DFT results

PBEsol ΔSCF on r2SCAN geometries run on Cu2O (space group Pn-3m), Na on Cu's site, charge 0, atom: O with 3 Cu at 1.81 Å and 1 Na at 2.10 Å, 2.1 Å from the defect (remark: such values missed their lab check) finished: O 1s core-level shift relative to the perfect crystal = -0.83 eV
HSE06 ΔSCF on r2SCAN geometries run on amorphous In-Ga-Zn oxide (In:Ga:Zn = 2:1:3), O atom (neighbours Ga at 1.86 Å (which has 4 O), Zn at 2.11 Å (4 O), Zn at 2.13 Å (4 O), In at 2.19 Å (5 O); 2.4 Å from the defect) at an O vacancy holding one H (charge +1; as H on metal; the missing O was bonded to 2 In, 1 Ga and 1 Zn; nearest metals In at 2.1 Å, In at 2.3 Å, Ga at 2.3 Å, Zn at 3.0 Å and Zn at 3.4 Å) (remark: not checked against measurements; a learned potential made the glass; without the cell's charged background, about 0.2 eV higher per unit of positive charge) finished: O 1s core-level shift (CLS) from the mean O binding energy in the pristine film = 0.48 eV
r2SCAN ΔSCF run on metal-insulator-metal stack (amorphous Al2O3, TaN(001) electrodes, O excess of 4.8 atoms/nm²), O atom (bonded to 3 Al at 1.76 to 1.80 Å; bonded to the added Al; 2.0 Å into the amorphous Al2O3 from the electrode's outer plane) at Al on Ta's site (0.3 Å outside the electrode's outer plane) in a stack (remark: atoms' shifts narrowly missed their lab check; one small model of the interface; the stack has a lower, rebuilt form) finished: ΔEB(O 1s) relative to the same atom in the defect-free system = 0.71 eV
PBEsol ΔSCF on HSE06 geometries run on monoclinic HfO2(001) on amorphous SiO2, O atom (bonded to 1 H at 0.96 Å and 2 Hf at 2.05 to 2.25 Å; bonded to the added H; 0.3 Å into the monoclinic HfO2 from the interface) at an O vacancy with added 2 H (charge +2; 0.1 Å into the monoclinic HfO2 from the interface) in a stack (remark: atoms' shifts narrowly missed their lab check; one small model of the interface) finished: ΔBE of O 1s (reference: mean line inside monoclinic HfO2, defect absent) = 2.19 eV, O 1s ΔBE, initial-state part (ref. mean line inside defect-free m-HfO2) = 1.29 eV, final-state binding-energy shift ΔE_final of O 1s w.r.t. the interior average of pristine monoclinic-phase HfO2 = 0.90 eV
LAK ΔSCF on r2SCAN geometries run on amorphous multicomponent oxide with In, Ga and Zn cations in a mole ratio of 3:1:2, O atom (neighbours In at 2.03 Å (which has 5 O), In at 2.05 Å (6 O), In at 2.08 Å (6 O)), sample 3, generated by quenching, no defect introduced (remark: not checked against measurements; a learned potential made the glass) finished: O 1s core-level shift (CLS) from the mean O binding energy in the pristine film = -0.17 eV
r2SCAN ΔSCF run on amorphous InGaZnO4 of low density (5.24 g/cm³), O atom (neighbours Zn at 1.98 Å (which has 4 O), Zn at 2.00 Å (5 O), In at 2.07 Å (5 O), In at 2.29 Å (4 O); 2.69 Å from the defect) at interstitial H (charge -1; as H on metal; nearest metals In at 1.8 Å, In at 2.9 Å, Zn at 3.3 Å, In at 3.4 Å and Zn at 3.5 Å) (remark: not checked against measurements; a learned potential made the glass; usually not the lowest form at this charge; without the cell's charged background, about 0.2 eV higher per unit of positive charge) finished: O 1s core-level shift (CLS) from the mean O binding energy in the pristine film = -0.49 eV
LAK ΔSCF on r2SCAN geometries run on metal-insulator-metal stack (amorphous HfO2, TiN(001) electrodes, O excess of 5.2 atoms/nm²), O atom (bonded to 1 Ti at 1.96 Å and 2 Hf at 2.09 to 2.24 Å; 2.3 Å from the defect's centre; 2.1 Å into the amorphous HfO2 from the electrode's outer plane) at an O vacancy (2.1 Å into the amorphous HfO2 from the electrode's outer plane) in a stack (remark: atoms' shifts narrowly missed their lab check; one small model of the interface; the stack has a lower, rebuilt form; the shift's zero is unsure by a few tenths of an eV) finished: O 1s XPS chemical shift from the mean binding energy 3–5.5 Å from the metal electrode in defect-free amorphous HfO2 = 0.60 eV
PBEsol ΔSCF on HSE06 geometries run on HfO2 on (001) Si with a nitrided SiO2 IL, O atom (bonded to 2 Si at 1.66 to 1.68 Å and 1 Hf at 2.71 Å; 2.3 Å into the amorphous SiO2 from the SiO2/HfO2 interface nearest the channel's upper face) in a stack (remark: atoms' shifts narrowly missed their lab check; one small model of the interface) finished: ΔEB(O 1s) relative to the average inside the amorphous SiO2 on the upper channel face = 0.17 eV, O 1s initial-state shift with respect to the average binding energy in the interior of the amorphous SiO2 on top of the channel = 0.44 eV, screening contribution to the O 1s binding-energy shift, referenced to the average inside the amorphous SiO2 on top of the channel = -0.27 eV
LAK ΔSCF on r2SCAN geometries run on amorphous multicomponent oxide with In, Ga and Zn cations in a mole ratio of 1:1:4, O atom (of a hydroxyl; neighbours Zn at 2.02 Å (which has 4 O), Zn at 2.27 Å (5 O), In at 2.30 Å (6 O); H at 0.972 Å; 0.97 Å from the defect) at interstitial H (charge -1; as a hydroxyl; nearest metals Zn at 2.5 Å, In at 2.5 Å, Zn at 2.6 Å, Zn at 2.6 Å and In at 2.7 Å) (remark: a learned potential made the glass; it may ionize in a larger cell; metals trap two of the electrons, and in HSE06 such forms are almost never as stable as charge +1; includes a lasting rearrangement of the glass; without the cell's charged background, about 0.2 eV higher per unit of positive charge) finished: O 1s core-level shift (CLS) from the mean O binding energy in the pristine film = 1.08 eV
HSE06 ΔSCF run on amorphous Al2O3 on amorphous In3GaZn2O8, O atom (bonded to 3 Al at 1.77 to 1.84 Å; 4.7 Å into the amorphous Al2O3 from the interface) in a stack (remark: atoms' shifts narrowly missed their lab check; one small model of the interface; includes this model's interface dipole) finished: core-level shift (CLS) of O 1s from its mean binding energy at interior sites of the amorphous In3GaZn2O8 = 1.38 eV
r2SCAN ΔSCF on r2SCAN+rVV10 geometries run on (2×1)-reconstructed Si(100) surface with each dimer atom capped by one Cl, O atom (in H2O, which has no bond to the surface; bonded to 2 H; donating an H bond to Cl) of reacted H2O2 (split into H2O (with no bond to the surface) and O (on Si)), at a coverage of 0.85/nm² (remark: not checked against measurements; other products may be lower) finished: O 1s BE shift (ref. O bound to H and O in H2O2 gas) = -2.75 eV, initial-state part of the O 1s shift (relative to O bonded to H and O in gaseous H2O2) = -1.01 eV, final-state (screening) part of the O 1s shift (relative to O bonded to H and O in gaseous H2O2) = -1.74 eV
HSE06 ΔSCF on r2SCAN geometries run on amorphous In-Ga oxide (In:Ga = 1:1), O atom (neighbours Ga at 1.83 Å (which has 4 O), In at 2.14 Å (4 O), In at 2.17 Å (6 O); 2.18 Å from the defect) at an O vacancy (charge +2; the missing O was bonded to 1 In and 2 Ga; nearest metals Ga at 2.3 Å, Ga at 2.3 Å, Ga at 2.6 Å, Ga at 2.8 Å and In at 3.1 Å) (remark: not checked against measurements; a learned potential made the glass; without the cell's charged background, about 0.2 eV higher per unit of positive charge) finished: O 1s core-level shift (CLS) from the mean O binding energy in the pristine film = 0.49 eV
PBEsol ΔSCF on r2SCAN geometries run on TiN(001)/monoclinic ZrO2(010)/TiN(001) capacitor with excess oxygen (5.5 atoms/nm²), O atom (bonded to 1 Ti at 1.93 Å and 2 Zr at 2.04 to 2.17 Å; 1.9 Å into the monoclinic ZrO2(010) from the electrode's outer plane) in a stack (remark: atoms' shifts narrowly missed their lab check; one small model of the interface; the shift's zero is unsure by a few tenths of an eV) finished: EB − ⟨EB⟩ for O 1s (average taken in monoclinic ZrO2(010), 3–5.5 Å from the metal) = -0.40 eV, O 1s ΔBE (initial-state part, ref. mean BE in m-ZrO2(010) at 3–5.5 Å from the metal) = -0.06 eV, final-state component of ΔEB(O 1s) relative to the average over sites 3–5.5 Å from the metal in monoclinic ZrO2(010) = -0.34 eV
LAK ΔSCF on r2SCAN geometries run on amorphous multicomponent oxide with In, Ga and Zn cations in a mole ratio of 1:2:1, O atom (neighbours Ga at 1.85 Å (which has 4 O), Ga at 1.96 Å (5 O), Zn at 2.08 Å (5 O), In at 2.19 Å (5 O)), sample 2, generated by quenching, no defect introduced (remark: not checked against measurements; a learned potential made the glass) finished: O 1s core-level shift (CLS) from the mean O binding energy in the pristine film = 0.30 eV
PBEsol ΔSCF on HSE06 geometries run on Si(110)–SiO2 interface, O atom (bonded to 2 Si at 1.56 to 1.83 Å with an angle of 173°; 3.6 Å from the defect's centre; 3.5 Å into the amorphous SiO2 from the interface) at an O dangling bond (backed by one Si) (charge -1; 5.8 Å into the amorphous SiO2 from the interface) in a stack (remark: atoms' shifts narrowly missed their lab check; one small model of the interface; atoms move off their sites) finished: ΔBE(O 1s) vs. the interior mean of defect-free amorphous SiO2 = -2.45 eV, ΔE_init(O 1s) relative to the mean binding energy inside defect-free a-SiO2 = -2.03 eV, final-state relaxation component of the oxygen 1s photoemission shift from the average line inside the amorphous SiO2 before the defect is introduced = -0.42 eV
HSE06 ΔSCF run on amorphous Al2O3 with an amorphous ZrO2 overlayer, O atom (bonded to 4 Al at 1.82 to 2.12 Å; 3.9 Å into the amorphous Al2O3 from the interface) in a stack (remark: atoms' shifts narrowly missed their lab check; one small model of the interface; includes this model's interface dipole) finished: core-level shift (CLS) of O 1s from its mean binding energy at interior sites of the amorphous ZrO2 = 1.45 eV
PBEsol ΔSCF on HSE06 geometries run on Al0.25Ga0.75N(0001)–Al2O3 interface structure, O atom (bonded to 3 Al at 1.80 to 1.89 Å; 2.6 Å from the defect's centre; 1.2 Å into the amorphous Al2O3 from the interface at the N face (000-1) of Al0.25Ga0.75N) at an O vacancy (charge +2; 2.9 Å into the amorphous Al2O3 from the interface at the N face (000-1) of Al0.25Ga0.75N) in a stack (remark: atoms' shifts narrowly missed their lab check; one small model of the interface; the glass has partly ordered; includes a wider rearrangement of the stack; atoms move off their sites) finished: ΔEB(O 1s) relative to the same atom in the defect-free system = 0.83 eV, O 1s ΔBE, initial-state part (with defect minus without, same atom) = 1.10 eV, ΔEB^final(O 1s), screening term only, vs. the same atom without the defect = -0.27 eV
HSE06 ΔSCF run on Si(001)–HfO2 interface, O atom (bonded to 2 Hf at 1.98 to 1.99 Å with an angle of 128°; 2.5 Å into the amorphous HfO2 from the interface) in a stack (remark: atoms' shifts narrowly missed their lab check; one small model of the interface) finished: core-level shift (CLS) of O 1s from its mean binding energy at interior sites of the amorphous HfO2 = -0.43 eV
PBEsol ΔSCF on r2SCAN+rVV10 geometries run on silanol-terminated SiO2 (α-cristobalite, (101) face) with 4.9 single ≡Si–OH sites per nm², O atom (in a molecule with no bond to the surface; bonded to C and Si; accepting an H bond from O; one of 3 alike) of intact adsorbed SiPh(OMe)3, at a coverage of 0.61/nm² (remark: not checked against measurements) finished: core-level O 1s binding-energy shift (relative to O bonded to C and Si in gaseous SiPh(OMe)3) = 0.73 eV
r2SCAN ΔSCF run on zincite (ZnO), hydrogen–hydrogen complex (H_i–H_i), charge 0, atom: O with 4 Zn at 1.96 to 2.01 Å, 2.2 Å from the defect (remark: such values missed their lab check) finished: O 1s core-level shift relative to the perfect crystal = -0.15 eV, initial-state term of ΔEB(O 1s) (defective minus perfect crystal) = -0.13 eV, core-hole screening component of the oxygen 1s XPS chemical shift vs. the defect-free crystal = -0.02 eV
r2SCAN ΔSCF on HSE06 geometries run on amorphous HfO2 on amorphous Al2O3, O atom (bonded to 4 Hf at 2.11 to 2.60 Å; 5.7 Å into the amorphous HfO2 from the interface) in a stack (remark: atoms' shifts narrowly missed their lab check; one small model of the interface) finished: core-level shift (CLS) of O 1s from its mean binding energy at interior sites of the amorphous HfO2 = 0.06 eV
HSE06 ΔSCF on r2SCAN+rVV10 geometries run on a-Al2O3 (7.2 OH/nm²), O atom (in CHO2; bonded to C; accepting an H bond from O) of reacted HCOOH (split into CHO2 (on Al) and H (on O)), at a coverage of 0.90/nm² (remark: not checked against measurements; one small patch, and a learned potential made the glass; the surface is metastable, as it has a lower form; other products may be lower) finished: O 1s binding energy minus that of O bonded to C in gaseous HCOOH = -1.30 eV
r2SCAN ΔSCF run on a-Al2O3 between two Mo(110) contacts (6.2 extra O/nm²), O atom (bonded to 1 Si at 1.64 Å and 2 Al at 1.82 to 1.95 Å; bonded to the added Si; 3.9 Å into the amorphous Al2O3 from the electrode's outer plane) at Si on Al's site (2.9 Å into the amorphous Al2O3 from the electrode's outer plane) in a stack (remark: atoms' shifts narrowly missed their lab check; one small model of the interface; the stack has a lower, rebuilt form; includes a wider rearrangement of the stack) finished: ΔEB(O 1s) relative to the same atom in the defect-free system = 1.84 eV
HSE06 ΔSCF on r2SCAN geometries run on rutile TiO2 (space group P42/mnm, #136), zirconium at the titanium position (Zr_Ti), charge 0, atom: O with 2 Ti at 1.93 to 1.95 Å and 1 Zr at 2.07 Å, 2.1 Å from the defect (remark: such values missed their lab check) finished: O 1s core-level shift relative to the perfect crystal = 0.00 eV